Computed values

Task: estimate the PET-OMAD-S (machine-learned potential) result for rhombohedral Al7PAs5Sb in R3m, #160.
Answer: Debye temperature ΘD from the average sound velocity 357.0 K

Task: estimate the SevenNet-0 (machine-learned potential) result for SnGe2O6 in C222 (at 4 GPa).
Answer: average volume per atom 17.7 Å³ per atom

Task: estimate the PET-OMAD-S (machine-learned potential) result for NaLaHfSnO6 in I-4 (+1.6% uniaxial strain along [110]).
Answer: average volume per atom 13.2 Å³ per atom

Q: What does DFT-PBE give for Al2PAs in R3m?
A: The static dielectric constant κ is 11.0.

Q: What does DFT (r2SCAN) give for CdI2-type RhTe2?
A: The electronic density of states near the Fermi level (within about 0.2 eV) is 0.541 states/eV per atom and the mean magnitude of the group velocity on the Fermi surface is 6.186 10⁵ m/s.

Q: What does DFT-PBEsol give for trigonal AlGaIn6N8 in P3m1, #156 ([0001] axis strained uniaxially by -3%)?
A: The average volume per atom is 14.0 Å³ per atom.

Q: What does DFT-PBE give for orthorhombic PtNa2O2 in Immm, #71 (ε_biax = +2.4% in the (001) plane)?
A: The softest optical mode frequency at q = 0 (negative if unstable) is 122.3 cm-1.

Q: What does DFT-PBE give for cubic PbCsCl3?
A: The VRH Poisson's ratio is 0.314, the longitudinal wave speed cL in a polycrystal is 2.975 km/s, the transverse sound velocity vt of the polycrystalline aggregate is 1.550 km/s and the Debye temperature ΘD from the average sound velocity is 153.9 K.
Experimentally, PbCsCl3 (Pm-3m) has a Poisson's ratio of 0.373 (cubic perovskite, single crystal, 323 K, isotropic Hill average from single-crystal elastic constants, ultrasonic pulse), a longitudinal speed of sound of 2.594 km/s (cubic perovskite, single crystal, 323 K, isotropic Hill average from single-crystal elastic constants, ultrasonic pulse), a transverse speed of sound of 1.166 km/s (cubic perovskite, single crystal, 323 K, isotropic Hill average from single-crystal elastic constants, ultrasonic pulse) and a Debye temperature of 119 K (cubic perovskite, 323 K, from elastic constants, from Hill average velocities, pulse ultrasonic elastic constants).